Calculated properties

We ran DFT (r2SCAN) on a neutral O vacancy (V_O) (site 5 of 6) in MgZn2O3 (No. 156) (periodic cell with 36 atoms) and found that its mean outward shift of the defect site's first shell of neighbours is -0.219 Å and its largest shift of a host atom is 0.316 Å. When YAuGe (P63mc) is calculated with SevenNet-0 (machine-learned potential), the formation energy is -0.86 eV per atom.